First-principles data

WC predicts that the (11-20) facet of rhombohedral Sn4GeSeTe4 (space group R3m) (6.5 Å thick layer) has a calculated band gap Eg of 0.64 eV.